Simulation summary

We ran DFT (r2SCAN) on Ag5AuSe3 (space group P-1) and found that its ΔHf is -0.04 eV atom⁻¹. When Hf6IrGa2 (space group P-62m) is calculated with DFT (r2SCAN), the ε2^inter(0.5 eV) is 63, the ε2^inter(0.75 eV) is 35, the ε2^inter(1 eV) is 24, the ε2^inter(1.25 eV) is 22, the ε2^inter(1.5 eV) is 19 and the ε2^inter(2 eV) is 17. When BaLaPd2Ga2 (space group P-3m1) is calculated with DFT (r2SCAN), the free-carrier plasma energy without interband screening is 4.21 eV, the minimum unscreened plasma energy over polarizations is 3.21 eV, the lowest plasmon frequency is 11.51 eV, the −Re(ε)/Im(ε) at a wavelength of 633 nm is 0.97, the solar absorptance of an opaque sample is 37 % and the visible light transmission (VLT) through a 10 nm film is 53 %. We ran r2SCAN+U+rVV10 on C4H6CoO6 (space group No. 14) and found that its max. atomic-sphere spin moment ms is 2.61 μ_B, its average spin splitting within 1 eV below the valence band maximum is 0.019 eV, its mean spin splitting ⟨ΔEs⟩ of the empty bands (lowest 1 eV) is 0.004 eV and its ΔE (lowest non-altermagnetic order minus lowest altermagnetic order) is -0.1 meV per magnetic atom. We ran r2SCAN+U on Sr2CoMoO6 (space group No. 2) and found that its mean local plus induced spin moment per Co atom is 3 μ_B. We ran DFT (r2SCAN) on CeTa4O12 (space group No. 139) and found that its first-neighbor distance r(Ta–O) is 1.94 Å and its first-neighbor distance r(Ce–O) is 2.40 Å. When Ag2SnF8 (space group No. 12) is calculated with GW (G₀W₀@r2SCAN), the theoretical energy gap is 2.80 eV. When Hg2(CN2)Cl2 (space group No. 14) is calculated with r2SCAN shifted to the HSE06 gap, the refractive index (589 nm, 7° from c) is 1.93, the nb(589 nm) is 2.16 and the refractive index (589 nm, nearly ⊥ bc plane) is 2.20. When orthorhombic silicon diselenide is calculated with r2SCAN+rVV10, the pressure derivative of the band gap is -241 meV/GPa, the theoretical derivative of the band gap with respect to ln V is 2.86 eV, the theoretical dE_g^dir/d ln V is 1.55 eV and the bulk modulus −V(∂P/∂V) is 11.9 GPa. We ran DFT (r2SCAN) on BiGa2RuO8 (space group No. 65) and found that its pressure derivative of the band gap is 0.5 meV/GPa, its theoretical derivative of the band gap with respect to ln V is -0.10 eV, its theoretical dE_g^dir/d ln V is -0.56 eV, its log-log slope of magnetic moment versus volume is 1.14 and its bulk modulus −V(∂P/∂V) is 200 GPa. We ran r2SCAN+rVV10 on Ba6Sb2PN (space group P21/c) and found that its pressure derivative of the band gap is -40.4 meV/GPa, its theoretical derivative of the band gap with respect to ln V is 1.38 eV, its theoretical dE_g^dir/d ln V is 1.38 eV and its bulk modulus −V(∂P/∂V) is 34.1 GPa. We ran DFT (r2SCAN) on RbTe3O6F (space group No. 148) and found that its Vzz(F) is -5.65 ×10²¹ V/m² and its EFG asymmetry parameter η at the F site is 0.00.